[the study of doping limits (r²SCAN, against HSE06's band edges)] CuPrSe3Sr (Pnma): n-type doping limit below the conduction-band bottom = 0.36 eV, p-type doping limit above the valence-band top = 0.36 eV
[the study of doping limits (r²SCAN+rVV10, against HSE06's band edges)] CuInSnS4 (Imma): n-type doping limit below the conduction-band bottom = -0.26 eV, p-type doping limit above the valence-band top = 0.61 eV